DFT results

compound  symmetry  case  functional  remark  work function change relative to the clean surface [eV]
copper  Fm3̄m  atomic F_ads on the (111) face, F at the A-type step, bound to 2 step-edge Cu, unreconstructed vicinal (557) surface, terrace width 12.4 Å, one F per 7.6 Å of step length  PBEsol  converged only to about 0.04 eV  0.44